When β-disilver telluride (+1.5% shear strain between [010] and [100]) is calculated with DFT-r2SCAN (remark: doubtful), the density of states within about 0.4 eV of the Fermi level is 0.040 states/eV per atom.
When Ti2PtNiSi2 [Pmn21] (+1.5% biaxial strain in the (010) plane) is calculated with DFT-PBE, the density of states within about 0.4 eV of the Fermi level is 0.503 states/eV per atom.